* Au<sub>5</sub>Sr (P6/mmm): r2SCAN+D3(BJ) heat of formation -0.5 eV/atom
* MoTaC<sub>2</sub> (R-3m): PBE (remark: doubtful: it includes the strain energy of another functional's geometry) heat of formation -0.3 eV/atom
* IrCuAl3 (P3m1): PBE (remark: doubtful: it includes the strain energy of another functional's geometry) heat of formation -0.6 eV/atom
* InNi<sub>2</sub>Ho<sub>2</sub> (P4/mbm): PBE heat of formation -0.5 eV/atom
* Sn<sub>3</sub>RhLa (I4mm): rSCAN (remark: doubtful: it includes the strain energy of another functional's geometry) heat of formation -0.7 eV/atom
* PtNiRuSi6 (Imm2): PBEsol heat of formation -0.5 eV/atom
* BiPTe<sub>2</sub> (P3m1): PBE+D3(BJ) heat of formation 0.0 eV/atom
* Sc<sub>5</sub>GaN<sub>6</sub> (P-6m2): PET-MAD-S 1.6 (machine-learned potential) heat of formation -1.8 eV/atom
* AlLaO<sub>3</sub> (P3m1): r²SCAN heat of formation -3.0 eV/atom; vs measured: La2Al2O6 (R-3c): formation enthalpy = -3588 kJ/mol (298 K)
* Ni<sub>3</sub>PdSi<sub>4</sub> (Pmc2<sub>1</sub>): PBE+rVV10L (remark: doubtful: it includes the strain energy of another functional's geometry) heat of formation -0.5 eV/atom
* PtCoNi6 (P4/mmm): PBEsol heat of formation 0.0 eV/atom
* Hf<sub>2</sub>SSe<sub>2</sub>Te (P3m1), ordered P3m1 structure with 30% unlike-atom pairs: SCAN (remark: doubtful: it includes the strain energy of another functional's geometry) heat of formation -1.4 eV/atom
* V3Cr2C (P4132): PBE heat of formation -0.1 eV/atom
* AlInO<sub>3</sub> (C2/m): PBEsol heat of formation -2.3 eV/atom
* Ge<sub>2</sub>N<sub>2</sub>O (Cmc2<sub>1</sub>): SevenNet-l3i5 (machine-learned potential) heat of formation -0.6 eV/atom
* PtCuW<sub>2</sub> (Pmm2): WC (remark: doubtful: it includes the strain energy of another functional's geometry) heat of formation 0.0 eV/atom
* MgZnO2 (R-3m): revPBE (remark: doubtful: it includes the strain energy of another functional's geometry) heat of formation -1.9 eV/atom
* Cd<sub>2</sub>Si<sub>2</sub>Sb<sub>3</sub>I<sub>3</sub> (Cm): rev-vdW-DF2 heat of formation -0.1 eV/atom
* Mg2Zn (P-6m2): MACE-MPA-0 (machine-learned potential) heat of formation 0.0 eV/atom
* Al<sub>11</sub>Mn<sub>2</sub>La<sub>16</sub> (P-62m): PBE heat of formation -0.3 eV/atom
* GeSi4C5 (P3m1): PBE+D2 (remark: doubtful: it includes the strain energy of another functional's geometry) heat of formation -0.1 eV/atom
* PbInMg<sub>10</sub> (P-62m): PBE heat of formation 0.0 eV/atom
* Co3Ni2Si10 (Immm): SevenNet-l3i5 (machine-learned potential) heat of formation -0.5 eV/atom
* Sn<sub>2</sub>Cd<sub>3</sub>MgO<sub>6</sub> (P3m1): PBEsol heat of formation -1.2 eV/atom
* CdMgSSe (R3m): LDA heat of formation -1.0 eV/atom
* Ga4AsSb3 (Amm2): PBEsol heat of formation -0.1 eV/atom
* SnNi<sub>4</sub>Dy (P6/mmm): PBE heat of formation -0.4 eV/atom
* Mg3CO (Cmme): MACE-MPA-0 (machine-learned potential) heat of formation -0.6 eV/atom
* GeTe (P6<sub>3</sub>/mmc): rVV10 heat of formation 0.0 eV/atom; vs measured: GeTe (R3m): formation enthalpy = -32.64 kJ/mol (298 K)
* Zr2NbCN2 (Pm): PBEsol heat of formation -1.1 eV/atom
* GeZrCSn (Pmm2): PBE heat of formation 0.3 eV/atom
* MnFe (P4/mmm): SevenNet-0 (machine-learned potential) heat of formation 0.0 eV/atom